Q: What does HSE06 give for C on Si's site next to Mg on Si's site in 4H-SiC in P63mc (4H polytype, charge -1, spin 1/2, on the quasi-cubic site of Si and the quasi-cubic site of Si, about C1 symmetry, nucleus: Mg with 4 C at 2.07 to 2.26 Å, part of the defect, 2.26 Å from the atom with the most spin) (remark: the isotropic part lacks core polarization)?
A: The ²⁵Mg HFC principal component Aii (smallest in magnitude) is -2.19 MHz, the principal value of A(²⁵Mg) with the second-largest magnitude is 7.18 MHz and the ²⁵Mg principal hyperfine coupling constant of largest magnitude is 7.20 MHz.